r2SCAN+rVV10 gives KTeSe (C2/c) a volume of 36.4 Å³/atom.
r²SCAN predicts that BaAl4Te7 (Pmn21) has a volume of 34.6 Å³/atom.
r²SCAN predicts that monoclinic AuSbTe (#15) has a volume of 28.4 Å³/atom.
r²SCAN predicts that orthorhombic La₃NiN (#62) has a volume of 23.7 Å³/atom.